DFT results

Crystal  Space group  Theory  Elastic stiffness constant C11 [GPa]  Elastic stiffness constant C12 [GPa]  Elastic stiffness constant C13 [GPa]  Elastic stiffness constant C22 [GPa]  Elastic stiffness constant C23 [GPa]  Elastic stiffness constant C33 [GPa]
GeTaS3  Pnma, orthorhombic  r2SCAN+rVV10  22.4  7.5  16.5  134  8.2  13.7